Calculations on the HfRuPdGa (100) surface [#119] (8.4 Å film) with HSE yield a calculated E_g of 0.0 eV. Calculations on the neutral point defect V_Cu in Au7Cu2 [#189] (27-atom cell, Au-rich) with PET-OMat-S (machine-learned potential) yield a formation enthalpy of 0.3 eV. Calculations on Sr5N2Se2 [#12] with GGA-PBEsol yield an aggregate shear-wave velocity V_S of 2.264 km s⁻¹ and a Θ_D (elastic) of 254.8 K. Calculations on the (100) surface of In2AlN2As [Imm2] (5.5 Å film) with SOGGA (remark: doubtful: it includes the strain energy of another functional's geometry) yield a surface energy per unit area of 1.1 J/m2. Calculations on the PdAg4Zn5 (101) surface [#123] (6.0 Å film) with r²SCAN yield a mean distance to the closest neighbouring atom of 2.620 angstrom, an extent of the slab's atomic coordinates along the surface normal of 5.599 angstrom and a smallest interatomic separation of 2.489 angstrom. With r²SCAN, we obtain for Y4HfTiIr2Si4 [#121] (remark: doubtful) a density of states within about 0.4 eV of the Fermi energy of 0.568 states/eV per atom, a largest on-site spin moment of 0.376 Bohr magnetons and an enthalpy of mixing ΔH_mix from the P-4m2 end members Y2TiIrSi2 and Y2HfIrSi2 of 2.015 meV/atom. With TM, we obtain for Sn substituting for Pb in Zr5Pb3 [P63/mcm] (1 in 12) (remark: doubtful: it includes the strain energy of another functional's geometry) an energy of substitution of -1.0 eV. With r2SCAN+SOC, we obtain for the Ca2SnSe4 (010) surface [#55] (17.5 Å film) a calculated direct band gap of 0.921 eV. Calculations on the neutral point defect Ni_Ge (site 2 of 3) in SrNiGe2 [#10] (32-atom cell, from the pure elements) with r²SCAN yield a formation enthalpy of 0.9 eV. Calculations on N substituting for O in CsCoC4O4 [I-4] (1 in 16) with HISS (remark: doubtful) yield a calculated widest band gap in the vicinity of the Fermi level of 3.302 eV. Calculations on the point defect As_Sn in Sc4Ru2GaSn [#166] (1 in 4) with GGA-PBEsol yield an energy of substitution of -0.7 eV. Calculations on the (10-10) surface of Zr6VGa2 [P-62m] (6.5 Å film) with r²SCAN yield a work function φ of 3.4 eV. Calculations on P substituting for Mg in antifluorite Mg2Ge [Fm-3m] (1 in 16) with MACE-MPA-0 (machine-learned potential) yield an energy of substitution of 2.0 eV. Calculations on the point defect W_Mo in MoRu5 [#187] (25% W) with HSE yield a density of states within about 0.4 eV of the Fermi energy of 0.703 states/eV per atom. With optPBE-vdW, we obtain for the neutral point defect V_Te in USbTe [#129] (24-atom cell) a density of states within about 0.4 eV of the Fermi energy of 1.903 states/eV per atom, a DOS spin polarization near E_F of 83.85 %, a M_tot per cell of 22.26 Bohr magnetons and a largest on-site spin moment of 2.592 Bohr magnetons. Calculations on the CdInSbS (11-20) surface [#160] (4.4 Å film) with HSE yield an electron affinity (EA) of 3.1 eV. With r2SCAN+SOC, we obtain for the RuCu5 (100) surface [#12] (11.5 Å film) a density of states within about 0.2 eV of the Fermi energy of 0.508 states/eV per atom. Calculations on SrMgZn2Ga2 [C2/m] with BEEF-vdW yield a density of states within about 0.4 eV of the Fermi energy of 0.406 states/eV per atom. Calculations on a neutral Ba vacancy (4-fold site) in Ba8Pt5 [Amm2] (26-atom cell, Pt-rich) with PET-MAD-S 1.6 (machine-learned potential) yield a formation enthalpy of 0.5 eV. With MACE-MPA-0 (machine-learned potential), we obtain for Sr2PtI [#11] (remark: without LO-TO splitting) a highest-frequency Γ mode without LO–TO splitting of 128 cm⁻¹. With r2SCAN+SOC, we obtain for the (10-10) surface of Pd2Ag7 [P-31m] (4.3 Å film) (remark: doubtful: it includes the strain energy of another functional's geometry) a surface energy per unit area of 1.3 J/m2. With GGA-PBEsol, we obtain for the point defect Ni_Zn in AuZnGe [#216] (1 in 8) an energy of substitution of 0.7 eV. With MVS, we obtain for the Zr4CN3 (110) surface [#123] (9.2 Å film) a work function φ of 2.2 eV. Calculations on Ti3SiC [#62] with PET-OMAD-S (machine-learned potential) yield a lowest ω_opt(Γ) (< 0 if imaginary) of 118.0 cm⁻¹.